DFT results

At the DFT (PBEsol) level, the (100) surface of PdPtGeSi [Pmn2$_1$, no. 31] (3.6 Å thick film) shows a ⟨d$_{NN}$⟩ of 2.413 angstrom, a geometric slab thickness excluding atomic radii of 2.880 angstrom and a min. internuclear distance of 2.373 angstrom.